Relaxed structures from a DFT study of Nb on Hf's site next to Sn on Hf's site in HfO2 (P21/c)

They can include metastable forms and reference structures, such as a clean host or a free molecule. Learned potentials proposed many of the starting structures, and made any amorphous part.

A periodic cell (Hf46NbO96Sn, charge +1), relaxed in r2SCAN:
144
Lattice="-4.2421 10.3633 -5.2226 4.2421 10.3633 5.2226 11.0983 -5.1817 -5.2226" pbc="T T T"
Hf 7.74 7.569 -8.955
O 6.211 6.434 -7.962
O 6.694 3.997 -7.665
O 6.671 9.1 -7.715
O 8.48 1.75 -7.011
O 8.454 6.848 -6.998
O 3.373 6.898 -7.033
Hf 5.085 7.978 -6.759
Hf 5.099 2.811 -6.732
Hf -0.017 7.99 -6.744
Hf 7.315 0.227 -6.306
Hf 2.194 5.393 -6.307
Nb 7.307 5.444 -6.341
Hf 2.202 10.581 -6.312
Hf 7.321 10.574 -6.313
O 9.04 -0.849 -6.04
O 3.905 4.294 -6.026
O 8.934 4.361 -6.039
O -1.196 9.497 -6.029
O 3.94 9.505 -6.041
O 9.024 9.468 -6.021
O 5.751 6.404 -5.476
O 10.85 -3.843 -5.343
O 5.74 1.338 -5.33
O 10.852 1.343 -5.337
O 0.626 6.516 -5.328
O 10.831 6.517 -5.335
O 0.628 11.696 -5.334
O 5.751 11.671 -5.336
O 10.854 11.693 -5.346
O 6.254 3.852 -5.119
O 6.217 8.937 -5.089
O 1.121 9.029 -5.109
O 7.984 6.059 -4.47
O 8.051 0.867 -4.404
O 2.955 6.064 -4.425
O -2.176 11.239 -4.411
O 2.939 11.226 -4.411
O 8.053 11.216 -4.411
Hf 9.77 -0.214 -4.134
Hf 4.669 4.96 -4.148
Hf 9.748 4.986 -4.12
Hf 4.655 10.143 -4.132
Hf -0.451 10.153 -4.139
Hf 9.786 10.158 -4.136
Hf 9.768 15.328 -4.147
Hf 6.876 2.378 -3.697
Hf 11.978 2.378 -3.702
Hf 1.764 7.557 -3.701
Hf 11.988 7.556 -3.699
Hf 1.764 12.735 -3.702
Hf 6.885 12.73 -3.693
Hf 12.003 12.735 -3.704
Sn 6.915 7.615 -3.63
O 8.61 -1.741 -3.433
O 3.486 3.464 -3.42
O 8.593 3.47 -3.42
O 8.643 8.638 -3.409
O -1.634 8.654 -3.41
O 3.478 8.651 -3.412
O -1.641 13.812 -3.395
O 3.482 13.817 -3.418
O 8.632 13.806 -3.42
O 5.34 6.476 -2.791
O 5.306 1.259 -2.72
O 10.416 1.256 -2.726
O 10.409 6.436 -2.724
O 0.175 6.458 -2.715
O 0.179 11.625 -2.719
O 5.308 11.617 -2.722
O 10.43 11.643 -2.726
O 5.3 16.797 -2.72
O 5.802 -1.258 -2.497
O 0.678 3.937 -2.502
O 5.79 3.939 -2.499
O 10.905 3.928 -2.501
O 0.679 9.112 -2.493
O 5.814 9.114 -2.496
O 10.915 9.121 -2.495
O 0.676 14.287 -2.494
O 5.801 14.282 -2.499
O 2.499 1.726 -1.8
O 7.617 1.731 -1.798
O 12.728 1.711 -1.806
O 2.513 6.893 -1.811
O 7.648 6.894 -1.797
O 12.717 6.915 -1.797
O 2.495 12.09 -1.796
O 7.626 12.087 -1.798
O 2.5 17.276 -1.801
Hf -0.896 2.811 -1.532
Hf 4.222 2.809 -1.522
Hf 9.342 2.799 -1.519
Hf -0.898 7.996 -1.527
Hf 4.218 7.992 -1.524
Hf 9.37 7.998 -1.497
Hf -0.867 13.181 -1.512
Hf 4.224 13.169 -1.521
Hf 1.328 0.218 -1.091
Hf 1.324 5.404 -1.088
Hf 6.454 5.392 -1.091
Hf 11.554 5.392 -1.089
Hf 1.323 10.584 -1.088
Hf 6.449 10.586 -1.078
Hf 1.335 15.767 -1.097
O 3.035 4.304 -0.798
O 8.168 4.309 -0.804
O 13.278 4.314 -0.817
O 3.035 9.49 -0.806
O 8.167 9.493 -0.803
O 3.051 14.685 -0.81
O 4.87 6.505 -0.142
O 9.989 6.512 -0.105
O 4.867 11.697 -0.111
O 0.245 3.848 0.11
O 5.358 3.845 0.115
O 10.48 3.833 0.115
O 0.176 9.044 0.106
O 5.353 9.027 0.112
O 10.485 9.033 0.118
O 0.253 14.208 0.106
O 5.358 14.212 0.114
O 0.243 19.389 0.127
O 2.061 6.049 0.81
O 7.181 6.043 0.81
O 12.296 6.039 0.811
O 2.051 11.222 0.814
O 7.182 11.231 0.816
O 2.064 16.418 0.814
Hf 3.78 4.961 1.084
Hf 8.904 4.957 1.094
Hf 3.785 10.146 1.09
Hf 8.903 10.148 1.095
Hf 3.79 15.33 1.089
Hf 11.115 7.55 1.525
Hf 6.009 7.555 1.515
Hf 6.005 12.741 1.524
O 2.601 8.638 1.799
O 7.728 8.639 1.803
O 2.61 13.818 1.794
O 4.435 6.438 2.483
O 4.428 11.623 2.497
O 4.918 9.108 2.726
Hf 3.353 7.985 3.692

A periodic cell (Hf46NbO96Sn, net moment 1 μB), relaxed in r2SCAN:
144
Lattice="-4.2421 10.3633 -5.2226 4.2421 10.3633 5.2226 11.0983 -5.1817 -5.2226" pbc="T T T"
Sn 7.765 7.593 -8.896
O 6.205 6.447 -7.944
O 6.716 3.925 -7.724
O 6.672 9.113 -7.722
O 8.494 1.702 -7.033
O 3.377 6.903 -7.021
O 8.478 6.876 -7.019
Hf 5.118 2.839 -6.741
Hf -0.021 7.998 -6.741
Hf 5.089 7.988 -6.744
Hf 7.31 0.215 -6.311
Hf 2.193 5.401 -6.304
Nb 7.322 5.433 -6.305
Hf 2.194 10.581 -6.309
Hf 7.314 10.582 -6.306
O 9.041 -0.867 -6.032
O 3.909 4.316 -6.025
O 8.975 4.275 -6.024
O -1.2 9.509 -6.03
O 3.92 9.501 -6.034
O 9.027 9.481 -6.027
O 10.821 -3.873 -5.367
O 5.744 1.34 -5.337
O 10.853 1.322 -5.336
O 0.621 6.522 -5.333
O 5.748 6.513 -5.336
O 10.839 6.506 -5.336
O 0.624 11.702 -5.333
O 5.743 11.698 -5.331
O 10.848 11.69 -5.338
O 6.233 3.852 -5.105
O 1.11 9.036 -5.106
O 6.226 9.027 -5.11
O 8.049 0.864 -4.41
O 8.027 6.036 -4.433
O 2.936 6.054 -4.41
O -2.199 11.238 -4.424
O 2.936 11.229 -4.408
O 8.055 11.228 -4.408
Hf 9.766 -0.221 -4.133
Hf 4.661 4.964 -4.139
Hf 9.761 4.954 -4.138
Hf 9.775 10.146 -4.131
Hf -0.474 10.158 -4.133
Hf 4.659 10.151 -4.133
Hf 9.793 15.334 -4.134
Hf 6.871 2.376 -3.7
Hf 11.983 2.369 -3.699
Hf 11.985 7.546 -3.697
Hf 1.756 7.56 -3.699
Hf 6.87 7.563 -3.698
Hf 1.76 12.737 -3.7
Hf 6.889 12.743 -3.69
Hf 11.987 12.737 -3.7
O 8.597 -1.729 -3.416
O 3.482 3.46 -3.42
O 8.591 3.458 -3.413
O -1.625 8.631 -3.425
O 3.483 8.64 -3.423
O 8.601 8.629 -3.426
O -1.602 13.816 -3.405
O 3.483 13.818 -3.422
O 8.613 13.829 -3.415
O 5.3 1.256 -2.724
O 10.411 1.254 -2.722
O 0.188 6.436 -2.724
O 5.3 6.442 -2.726
O 10.404 6.428 -2.728
O 0.187 11.621 -2.72
O 5.311 11.623 -2.724
O 10.417 11.621 -2.723
O 5.302 16.804 -2.721
O 5.796 -1.255 -2.496
O 0.675 3.925 -2.493
O 5.793 3.926 -2.496
O 10.907 3.92 -2.499
O 0.677 9.109 -2.496
O 5.798 9.11 -2.501
O 10.908 9.104 -2.498
O 0.68 14.288 -2.49
O 5.795 14.291 -2.496
O 2.498 1.728 -1.808
O 7.611 1.727 -1.796
O 12.728 1.719 -1.802
O 2.499 6.906 -1.798
O 7.617 6.902 -1.807
O 12.714 6.904 -1.802
O 2.497 12.09 -1.797
O 7.629 12.099 -1.796
O 2.499 17.28 -1.798
Hf -0.897 2.793 -1.525
Hf 4.219 2.808 -1.522
Hf 9.335 2.805 -1.517
Hf -0.901 7.984 -1.527
Hf 4.225 7.99 -1.527
Hf 9.338 7.985 -1.523
Hf -0.865 13.174 -1.505
Hf 4.223 13.171 -1.523
Hf 1.314 0.226 -1.095
Hf 1.328 5.397 -1.09
Hf 6.439 5.397 -1.088
Hf 11.552 5.389 -1.083
Hf 1.325 10.575 -1.091
Hf 6.449 10.59 -1.091
Hf 1.332 15.769 -1.088
O 3.047 4.316 -0.807
O 8.163 4.317 -0.807
O 13.271 4.308 -0.808
O 3.045 9.496 -0.815
O 8.165 9.497 -0.815
O 3.051 14.684 -0.816
O 4.867 6.518 -0.115
O 9.981 6.514 -0.11
O 4.868 11.698 -0.117
O 0.245 3.811 0.124
O 5.361 3.849 0.116
O 10.474 3.845 0.118
O 0.222 9.024 0.109
O 5.36 9.029 0.107
O 10.475 9.025 0.114
O 0.249 14.203 0.113
O 5.356 14.212 0.116
O 0.245 19.381 0.104
O 2.061 6.04 0.814
O 7.179 6.048 0.812
O 12.295 6.042 0.815
O 2.056 11.218 0.811
O 7.181 11.229 0.808
O 2.065 16.405 0.808
Hf 3.788 4.969 1.087
Hf 8.9 4.965 1.092
Hf 3.787 10.143 1.083
Hf 8.904 10.148 1.086
Hf 3.783 15.325 1.092
Hf 11.118 7.549 1.524
Hf 6.005 7.56 1.521
Hf 6.005 12.738 1.52
O 2.607 8.634 1.796
O 7.726 8.643 1.801
O 2.608 13.811 1.793
O 4.435 6.438 2.496
O 4.429 11.62 2.485
O 4.918 9.107 2.717
Hf 3.351 7.988 3.697

A periodic cell (Hf46NbO96Sn, charge -2, net moment 1 μB), relaxed in r2SCAN:
144
Lattice="-4.2421 10.3633 -5.2226 4.2421 10.3633 5.2226 11.0983 -5.1817 -5.2226" pbc="T T T"
Hf 7.757 7.552 -8.913
O 6.184 6.429 -7.938
O 6.662 3.925 -7.739
O 6.672 9.092 -7.72
O 8.489 1.711 -7.024
O 3.337 6.917 -7.018
O 8.486 6.92 -7.009
Hf -0.017 7.985 -6.752
Hf 5.101 2.818 -6.745
Hf 5.081 7.989 -6.749
Hf 7.315 0.22 -6.315
Hf 2.187 5.395 -6.296
Nb 7.279 5.424 -6.316
Hf 2.181 10.571 -6.319
Hf 7.319 10.582 -6.318
O 8.981 4.328 -6.201
O -1.172 9.523 -6.066
O 9.034 -0.883 -6.039
O 3.896 4.315 -6.036
O 3.919 9.506 -6.044
O 9.042 9.506 -6.034
O 10.873 -3.847 -5.317
O 5.727 1.312 -5.347
O 10.806 1.305 -5.324
O 0.611 6.522 -5.327
O 5.551 6.561 -5.334
O 0.625 11.701 -5.344
O 5.738 11.695 -5.331
O 10.853 11.718 -5.325
O 6.199 3.811 -5.127
O 1.125 9.016 -5.135
O 6.231 9.043 -5.114
O 7.709 5.94 -4.474
O 8.004 0.789 -4.385
O 2.898 6.011 -4.382
O -2.173 11.212 -4.399
O 2.919 11.204 -4.401
O 8.038 11.221 -4.397
Hf 4.672 4.976 -4.153
Hf 9.769 -0.226 -4.133
Sn 9.636 5.003 -4.147
Hf -0.444 10.143 -4.143
Hf 9.775 10.147 -4.123
Hf 4.649 10.155 -4.142
Hf 9.785 15.318 -4.131
Hf 6.863 2.351 -3.692
Hf 11.958 2.41 -3.702
Hf 1.758 7.559 -3.7
Hf 6.818 7.585 -3.7
Hf 12.016 7.551 -3.691
Hf 1.758 12.73 -3.702
Hf 6.87 12.74 -3.692
Hf 11.996 12.742 -3.694
O -1.593 8.595 -3.476
O 8.618 8.567 -3.469
O 8.6 -1.76 -3.44
O 8.596 3.271 -3.417
O 3.497 3.444 -3.43
O 3.499 8.616 -3.441
O -1.618 13.812 -3.449
O 3.482 13.808 -3.431
O 8.586 13.826 -3.418
O 0.192 11.621 -2.755
O 5.274 1.239 -2.722
O 10.42 1.219 -2.712
O 0.192 6.44 -2.715
O 5.284 6.441 -2.703
O 5.299 11.618 -2.726
O 10.401 11.647 -2.727
O 5.281 16.791 -2.703
O 0.698 9.126 -2.559
O 5.797 -1.262 -2.517
O 0.702 3.936 -2.496
O 5.8 3.928 -2.504
O 10.569 6.602 -2.528
O 5.789 9.115 -2.5
O 10.904 9.166 -2.507
O 0.691 14.292 -2.5
O 5.783 14.287 -2.478
O 11.021 3.803 -2.342
O 7.575 1.715 -1.755
O 12.768 1.688 -1.803
O 2.497 1.751 -1.778
O 12.864 6.833 -1.81
O 2.488 6.934 -1.786
O 7.619 6.901 -1.819
O 2.519 12.084 -1.82
O 7.601 12.106 -1.784
O 2.496 17.285 -1.789
Hf -0.867 2.804 -1.517
Hf 4.225 2.818 -1.526
Hf 9.339 2.798 -1.526
Hf -0.879 8.015 -1.529
Hf 4.215 7.993 -1.517
Hf 9.36 7.967 -1.523
Hf -0.874 13.19 -1.528
Hf 4.214 13.166 -1.522
Hf 1.333 0.216 -1.085
Hf 1.314 5.417 -1.074
Hf 6.445 5.399 -1.094
Hf 11.564 5.394 -1.081
Hf 1.321 10.574 -1.083
Hf 6.442 10.585 -1.084
Hf 1.32 15.762 -1.075
O 3.055 4.343 -0.827
O 8.167 4.325 -0.823
O 13.307 4.306 -0.792
O 3.102 9.539 -0.834
O 8.163 9.521 -0.836
O 3.05 14.687 -0.815
O -0.069 11.856 -0.191
O 4.862 6.522 -0.108
O 9.953 6.498 -0.057
O 4.878 11.707 -0.109
O 0.395 8.923 -0.022
O 0.259 3.844 0.12
O 5.356 3.849 0.108
O 5.38 9.022 0.115
O 10.468 9.001 0.1
O 5.35 14.21 0.123
O 0.258 14.284 0.136
O 0.275 19.398 0.115
O 10.455 3.852 0.165
O 7.163 6.035 0.813
O 12.299 6.041 0.819
O 2.055 6.05 0.815
O 2.096 11.213 0.822
O 7.172 11.214 0.827
O 2.069 16.406 0.815
Hf 3.779 4.976 1.081
Hf 8.899 4.963 1.099
Hf 3.796 10.146 1.09
Hf 8.903 10.139 1.07
Hf 3.792 15.335 1.096
Hf 11.106 7.541 1.525
Hf 6.002 7.553 1.525
Hf 6.013 12.746 1.528
O 2.634 8.622 1.79
O 7.737 8.616 1.78
O 2.634 13.825 1.804
O 4.439 6.43 2.501
O 4.465 11.615 2.499
O 4.937 9.105 2.727
Hf 3.351 7.986 3.696
